Calculated properties

formula & system & theory & remark & result \\
\hline
amorphous phase of In-Ga-Zn-O with 2:3:1 cation stoichiometry & O atom (bonded to 2 In and 1 Ga; 3.32 Å from the defect) at an O vacancy (charge +2; the missing O was bonded to 2 In and 1 Ga; nearest metals In at 1.7 Å, Ga at 2.1 Å, In at 2.5 Å, Ga at 2.8 Å and Zn at 3.0 Å) & LAK on r2SCAN geometries & such values missed their lab check; a learned potential made the glass; includes a lasting rearrangement of the glass & quadrupole coupling C_Q of ¹⁷O 4.56 MHz \\
a-In-Zn-O (cation ratio In:Zn = 5:1) & O atom (bonded to 4 In; 3.52 Å from the defect) at interstitial H (charge -1; as H on metal; nearest metals Zn at 1.7 Å, In at 2.2 Å, In at 2.4 Å, Zn at 3.1 Å and In at 3.1 Å) & LAK on r2SCAN geometries & such values missed their lab check; a learned potential made the glass; usually not the lowest form at this charge; includes a lasting rearrangement of the glass & quadrupole coupling C_Q of ¹⁷O -2.16 MHz \\
a-InGaZnO4 (low density, 5.53 g/cc) & O atom (bonded to 1 In and 3 Zn; 2.91 Å from the defect) at an O vacancy holding one H (charge -1; as H on metal; the missing O was bonded to 1 Ga and 2 Zn; nearest metals Zn at 1.2 Å, Zn at 1.8 Å, Ga at 1.9 Å, Zn at 3.3 Å and Ga at 3.8 Å) & LAK on r2SCAN geometries & such values missed their lab check; a learned potential made the glass; it may ionize in a larger cell; metals trap two of the electrons, and in HSE06 such forms are almost never as stable as charge +1 & quadrupole coupling C_Q of ¹⁷O 1.59 MHz \\
a-Ga-Zn-O (cation ratio Ga:Zn = 1:1) & O atom (bonded to 4 Zn; 2.55 Å from the defect) at an O vacancy holding one H (charge -1; as H on metal; the missing O was bonded to 2 Ga and 2 Zn; nearest metals Ga at 1.1 Å, Ga at 1.7 Å, Zn at 2.3 Å, Zn at 2.4 Å and Zn at 3.5 Å) & HSE06 on r2SCAN geometries & such values missed their lab check; a learned potential made the glass; metals trap two of the electrons & quadrupole coupling C_Q of ¹⁷O -3.45 MHz \\
a-In-Ga-O (cation ratio In:Ga = 1:2) & O atom (bonded to 1 In and 2 Ga at 1.85 to 2.16 Å), pristine, quenched model 5 & r²SCAN & such values missed their lab check; a learned potential made the glass & quadrupole coupling C_Q of ¹⁷O 5.53 MHz; field-gradient asymmetry η 0.78 \\
a-Ga-Zn-O (cation ratio Ga:Zn = 2:1) & O atom (bonded to 2 Ga and 1 Zn; 3.51 Å from the defect) at interstitial H (charge +1; as a hydroxyl; nearest metals Ga at 2.4 Å, Zn at 2.5 Å, Zn at 2.6 Å, Ga at 2.8 Å and Ga at 3.1 Å) & LAK on r2SCAN geometries & such values missed their lab check; a learned potential made the glass & quadrupole coupling C_Q of ¹⁷O 4.64 MHz \\
a-Ga-Zn-O (cation ratio Ga:Zn = 1:2) & O atom (bonded to 4 Zn; 2.85 Å from the defect) at an O vacancy holding one H (charge -1; as H on metal; the missing O was bonded to 1 Ga and 3 Zn; nearest metals Zn at 1.3 Å, Ga at 1.7 Å, Zn at 2.0 Å, Zn at 2.1 Å and Zn at 3.2 Å) & r²SCAN & such values missed their lab check; a learned potential made the glass; it may ionize in a larger cell; metals trap two of the electrons, and in HSE06 such forms are almost never as stable as charge +1 & quadrupole coupling C_Q of ¹⁷O 5.79 MHz; field-gradient asymmetry η 0.11 \\
a-In-Ga-O (cation ratio In:Ga = 2:1) & O atom (bonded to 2 In and 2 Ga; 3.95 Å from the defect) at an O vacancy (charge 0; the missing O was bonded to 1 In and 2 Ga; nearest metals Ga at 1.5 Å, In at 2.1 Å, Ga at 2.1 Å, In at 3.0 Å and In at 3.5 Å) & r²SCAN & such values missed their lab check; a learned potential made the glass & quadrupole coupling C_Q of ¹⁷O -2.36 MHz; field-gradient asymmetry η 0.61 \\